Simulation summary

Formula; System; Functional; Remark; Absolute Hirshfeld spin moment per atom of the top layer [μ_B]
pseudomorphic Ti/c-TaN(100) with a clean substrate surface; 1 monolayer; r2SCAN+rVV10; "depends on the slab's thickness, as the crystal is unstable; includes a change of the substrate itself; a soft, vacancy-free slab, unlike the real crystal"; 0.47